DFT results

alpha-As2Te3 (C2/m), W on As's site, on the 4i site with 6 Te neighbours at a mean 2.87 Å by r²SCAN+rVV10 (remark: this charge state isn't settled) => Bader charge of the W atom (defect charge +3) 0.97 e, Bader charge of the W atom (defect charge +2) 0.94 e, Bader charge of the W atom (defect charge +1) 0.91 e, Bader charge of the W atom (defect charge -1) 0.84 e
zincblende AsGa (F-43m), W(i) by DFT (r2SCAN) => Bader charge of the W atom (defect charge +2) 0.67 e, Bader charge of the W atom (defect charge +1) 0.53 e, Bader charge of the W atom (defect charge 0) 0.38 e